Calculated properties

compound  case  method  remark  segregation energy from the sixth atomic layer to the top atomic layer, negative if favourable [eV]  energy change on moving the atom from the sixth layer to the second layer [eV]  total-energy difference E_3rd layer − E_6th layer [eV]  segregation energy to the 4th atomic layer from the 6th (negative = energetically favored) [eV]
AlAs(110) clean surface  neutral Sn atom on Al's site, 1.36 nm² cell  RPBE//r2SCAN+rVV10  r2SCAN+rVV10 missed its lab check  -1.05  -0.40  -0.33  -0.23
InSb(110) clean surface  neutral Si atom on In's site, 1.80 nm² cell  rev-vdW-DF2//r2SCAN+rVV10  r2SCAN+rVV10 missed its lab check  -0.23  -0.12  -0.11  0.00
AlAs(110) clean surface  neutral Sb atom on As's site, 1.36 nm² cell  ωB97M-V//r2SCAN+rVV10  r2SCAN+rVV10 missed its lab check  -0.40  -0.05  -0.10  -0.01
InN(10-10) clean surface  neutral Y atom on In's site, 1.61 nm² cell  r2SCAN+rVV10  this method missed its lab check  -0.36  -0.10  0.03  0.01